Simulation summary

HSE run on Ca4(CN2)N2 [Pnma, No. 62], V_Ca, site 4c at 0.38 0.25 0.88 finished: E(+2/+1) - E_VBM = 0.51 eV, E_CBM - E(+2/+1) = 2.28 eV, E(+1/-1) - E_VBM = 1.19 eV, E_CBM - E(+1/-1) = 1.59 eV, E(-1/-2) - E_VBM = 1.22 eV, E_CBM - E(-1/-2) = 1.57 eV
r2SCAN+rVV10 with HSE06 band edges run on Ba5SnTe6 [C2/m, No. 12], Sn_Ba, site 4g at 0 0.33 0, in the growth that favours it most (remark: further charges may be stable) finished: defect formation energy ΔH_D,q (q = +1, E_F = E_V) = -0.25 eV, defect formation energy ΔH_D,q (q = 0, E_F = E_V) = 0.15 eV
r2SCAN+rVV10 with HSE06 band edges run on zinc-blende indium monophosphide, Sn_P finished: emission FWHM at 300 K for electron capture in charge state 0 = 0.27 eV
HSE run on sphalerite-type cadmium(II) telluride, As_Te-V_Cd complex (remark: As_Te–v_Cd(+3) can rearrange into a lower defect; As_Te–v_Cd can rearrange into a lower defect; shallow levels aren't counted) finished: most positive stable net charge = 3 e
r²SCAN run on ScNiAl2 [Cmcm], (001) surface, ending in Al over ScNi finished: surface energy γ = 2.07 J/m2
r2SCAN+rVV10 with HSE06 band edges run on BaCa5Te6 [C2/m], N on Te's site, site 8j at 0.24 0.33 0.74, in the growth that favours it most (remark: further charges may be stable) finished: defect formation energy ΔH_D,q (q = +2, E_F = E_V) = 2.12 eV, defect formation energy ΔH_D,q (q = +1, E_F = E_V) = 2.36 eV, defect formation energy ΔH_D,q (q = -1, E_F = E_V) = 3.28 eV
r2SCAN+rVV10 with HSE06 band edges run on La3CuSnSe7 [P63], La vacancy, in the growth that favours it most finished: defect formation energy ΔH_D,q (q = +1, E_F = E_V) = 2.50 eV, defect formation energy ΔH_D,q (q = -2, E_F = E_V) = 3.76 eV, defect formation energy ΔH_D,q (q = -3, E_F = E_V) = 4.86 eV
r2SCAN with HSE06 band edges run on CdSbS2Cl [Pnma], Li on Cd's site finished: E(0/-1) - E_VBM = 0.05 eV, E_CBM - E(0/-1) = 2.36 eV
r²SCAN run on WMo2Al [Ama2], (100) surface, ending in half a plane of Mo over WMoAl finished: surface energy γ = 3.01 J/m2
DD-RSH-CAM run on chalcopyrite silver indium disulfide, Ag_In finished: E(+1/-1) - E_VBM = 0.83 eV, E_CBM - E(+1/-1) = 1.23 eV, E(-1/-2) - E_VBM = 1.26 eV, E_CBM - E(-1/-2) = 0.80 eV
r2SCAN+U run on holmium ferrite (HoFeO3) [Pnma, No. 62], (121) face, outermost layer O, subsurface 2 O, O and O (remark: 4f levels left out) finished: E_SS − E_V (filled surface states) = 0.54 eV, tensile surface stress τ averaged over in-plane directions = 1.4 N/m
r²SCAN run on LiIO3 [Pna21], (110) surface, ending in O over I and O, from the bulk band edges finished: electron affinity (EA) = 1.78 eV
r2SCAN+rVV10 run on Ag2Ga2Te3Se [C2], (110) surface, ending in Ag over Te, from the bulk band edges finished: electron affinity (EA) = 4.40 eV
r2SCAN+rVV10 with HSE06 band edges run on AgCuZnSnSe4 [I-4, No. 82], F_Se finished: E(+1/-1) - E_VBM = 0.47 eV, E_CBM - E(+1/-1) = 0.32 eV
r2SCAN+rVV10 run on YbPo [Fm-3m, No. 225], (100) face, outermost layer YbPo, subsurface YbPo finished: tensile surface stress τ averaged over in-plane directions = 0.6 N/m
r2SCAN with HSE06 band edges run on ordered PbZr0.2Ti0.8O3 [Cmm2, No. 35], F_O, site 2b at 0 0.5 0.89, in the growth that favours it most (remark: further charges may be stable) finished: defect formation energy E^f for a mid-gap Fermi level = -0.05 eV
r²SCAN run on BaTiOF4 [Pbcm, No. 57], (110) face, outermost layer F, subsurface Ba, from the bulk band edges finished: ionisation energy = 7.18 eV
r²SCAN run on PbAlO(BO3) [Pnma], (001) surface, ending in O over Pb, B, 2 O, O and 2 Al, from the bulk band edges finished: ionisation energy = 7.29 eV
r²SCAN run on w-aluminium nitride, Mg_Al-Si_Al complex finished: E(+1/0) - E_VBM = -0.14 eV
PBE0 run on beta-trisilicon tetranitride, Hf_Si (remark: some electrons of Hf_Si(-2) may be the host's own) finished: E(-1/-2) - E_VBM = 5.44 eV
r²SCAN run on Heusler YAu2In [Fm-3m], (111) surface, ending in half a plane of In over Au finished: In surface-atom displacement along the outward normal, referenced to the slab center = -0.26 angstrom
r²SCAN run on Cu3Au-type Mn3Ge, dilute Ba solute (remark: it replaces Mn) finished: enthalpy of solution at saturation = 5.76 eV, volume change = 37.8 Å³ per solute atom
r²SCAN run on Ga2Hf5N3 [R-3m, No. 166], (0001) face, outermost layer Hf, subsurface N and Hf and, on the other side, outermost layer Ga, subsurface Hf and N finished: average surface energy of the two slab faces = 2.27 J/m2, azimuthally averaged mean surface stress (tensile > 0) = 2.0 N/m
r2SCAN with HSE06 band edges run on 2H-CuAlO2 [P63/mmc], Cl on O's site, in the growth that favours it most (remark: further charges may be stable) finished: defect formation energy ΔH_D,q (q = +1, E_F = E_V) = 2.76 eV